DFT results

Within r2SCAN+rVV10, the (012) surface of AlI2Cl5 [Pmn21] is found to have an E_surf of 0.1 J/m2. Within r²SCAN, a (01-15)-oriented rhombohedral Nb2TiC2 surface [R-3m] is found to have an E_surf of 2.2 J/m2. Within r2SCAN+rVV10, a (010)-oriented orthorhombic PdGe2 surface [Pnnm] is found to have an E_surf of 1.2 J/m2. a (10-13)-oriented hexagonal Fe3Zr2Ge surface [P6_3/mmc] was studied in r²SCAN, where its E_surf equals 2.2 J/m2. Within r2SCAN+rVV10, the (10-2) surface of Bi2ScS4Br [P21/m] is found to have an E_surf of 0.2 J/m2. a (110)-oriented tetragonal Ga7Na2Ge surface [P-4m2] was studied in r²SCAN, where its E_surf equals 0.6 J/m2. a (021)-oriented monoclinic Rh3Sc2Ge5 surface [C2/c] was studied in GGA-PBEsol, where its E_surf equals 1.2 J/m2. a (110)-oriented monoclinic AuPd4B surface [C2/m] was studied in r²SCAN, where its E_surf equals 1.5 J/m2. A (100)-oriented surface of tetragonal GaVO4 (gallium vanadate) [I-4] was studied in r²SCAN, where its E_surf equals 0.7 J/m2. a (010)-oriented orthorhombic Mg10BaLi2 surface [Fmmm] was studied in r²SCAN, where its E_surf equals 0.7 J/m2. Within r²SCAN, a (11-23)-oriented rhombohedral IrCa3O6 surface [R-3] (remark: may be polar) is found to have an E_surf of 1.2 J/m2. Within r²SCAN, a (20-21)-oriented zirconium tin carbide MAX phase surface is found to have an E_surf of 1.7 J/m2. Within r²SCAN, a (010)-oriented orthorhombic Sc4BS3 surface [Cmmm] is found to have an E_surf of 0.9 J/m2. Within r²SCAN, a (100)-oriented tetragonal Zn4CdO5 surface [I-4m2] is found to have an E_surf of 1.1 J/m2. a (01-12)-oriented trigonal CuYTe2 surface [P3m1] was studied in r2SCAN+rVV10, where its E_surf equals 0.5 J/m2. Within r²SCAN, a (110)-oriented tetragonal BeHg3S4 surface [I-42m] is found to have an E_surf of 0.3 J/m2. The (130) surface of Mn3As [Cmcm] was studied in r²SCAN, where its E_surf equals 1.0 J/m2. Within r²SCAN, a (30-2)-oriented monoclinic V3Ti4 surface [P2_1/m] is found to have an E_surf of 2.1 J/m2. a (100)-oriented monoclinic Ga3Ca3Li surface [C2/m] was studied in r²SCAN, where its E_surf equals 0.7 J/m2. Within DFT-LDA, a (110)-oriented tetragonal Hg2SeS surface [P-4m2] is found to have an E_surf of 0.3 J/m2. Within r²SCAN, a (10-14)-oriented calcite-type ferric borate surface [R-3c] is found to have an E_surf of 0.8 J/m2. a (111)-oriented orthorhombic AlPtCo surface [Cmcm] was studied in r²SCAN (remark: perhaps lowered by a distortion), where its E_surf equals 1.9 J/m2. Within r²SCAN, a (11-20)-oriented rhombohedral W3TaZrHf surface [R3m] is found to have an E_surf of 3.0 J/m2. Within r²SCAN, a (112)-oriented tetragonal Al2Fe5Si surface [I4/mmm] is found to have an E_surf of 2.0 J/m2.